{"formula": "BiNbS2Se2", "case": "free-standing 2D crystal, biaxially strained in plane by +3%", "xc": "PBEsol", "ΔE vs. the undeformed cell [meV per atom]": 14.88, "average in-plane stress (tensile positive) [N/m]": 1.847}
{"formula": "Ta3Mo2C5", "sg": "Immm", "case": "+1% biaxial strain in the (100) plane", "xc": "MACE-MPA-0 (machine-learned potential)", "ΔE vs. the undeformed cell [meV per atom]": 4.397, "average in-plane normal stress (+ tensile, − compressive) [GPa]": 6.330}